Simulation summary

formula  space group  functional  electron MFP at 300 K (r²SCAN, incl. SOC correction if any) [nm]  ρ<sub>ph</sub>(300 K) [micro-ohm cm]
Mo<sub>3</sub>Si<sub>4</sub>  I4/mmm  phonons alone in r2SCAN, at 300 K  10.4  37.53
GaSc<sub>4</sub>S<sub>2</sub>  Cmcm  phonons alone in r2SCAN, at 300 K  2.6  90.91